Simulation summary

Calculations on a substitutional boron impurity at the germanium site (BGe) (site 5 of 5) in GeC (space group P3m1) (1 in 15) with r²SCAN yield a ΔE$_{sub}$ of 1.18 eV.
Calculations on LiErS$_2$ (space group R$\bar{3}$m) with TASK yield a magnetic moment per atom of 0.75 μB/atom.
Calculations on a (010)-oriented surface of Ca$_3$Al$_2$Si$_2$ (space group Immm) (4.5 Å film) with HSE yield a theoretical VBM–CBM gap of 0.00 eV.
Calculations on a slab cut parallel to the (110) plane of FePd$_2$Zn (about 8 Å thick, with In for the outermost Zn) with HSE (remark: doubtful) yield an electronic density of states near the Fermi level (within about 0.2 eV) of 0.293 states/eV per atom and a spin polarisation near the Fermi level of -16.74 %.
Calculations on a freestanding sheet of TiSnS$_3$Se (space group Cm) (1 layer) with rVV10 (remark: doubtful) yield a work function of 6.20 eV.
With GGA-PBEsol, we obtain for neutral oxygen in an interstitial position (O$_{\mathrm{i}}$) in SrPbSe$_2$ (space group R$\bar{3}$m) (28-atom cell, from the pure elements) an energy of formation of -1.07 eV.
With HSE, we obtain for a neutral Si vacancy (site 2 of 4) in Sr4Zn2AlSi5 (space group P-6m2) (36-atom cell, from the pure elements) (remark: doubtful: it includes the strain energy of another functional's geometry) an energy of formation of -0.45 eV.
With HISS, we obtain for a freestanding sheet of NpSeO$_5$ (space group P2$_1$/m) (1 layer) an EA of 4.22 eV.
With r²SCAN, we obtain for a (100)-oriented surface of HfCuGe$_2$ (space group P4/nmm) (5.6 Å film) an avg. NN distance r$_{NN}$ of 2.566 Å, an extent of the slab's atomic coordinates along the surface normal of 3.821 Å and a shortest interatomic distance d$_{min}$ of 2.404 Å.
With BEEF-vdW, we obtain for a substitutional bismuth impurity at the tellurium site (BiTe) in InTeS (space group Cmcm) (1 in 12) an electronic density of states near the Fermi level (within about 0.4 eV) of 0.209 states/eV per atom.
Calculations on ordered Cd$_{0.5}$Zn$_{0.5}$S$_{0.625}$Te$_{0.375}$ (space group P3m1) with HSE yield a unit cell dimension a of 4.183 Å and a lattice parameter c of 27.49 Å.
Calculations on a (110)-oriented surface of half-Heusler TiIrAs (space group F$\bar{4}$3m) (6.2 Å film) with HSE yield a theoretical direct band gap of 0.269 eV.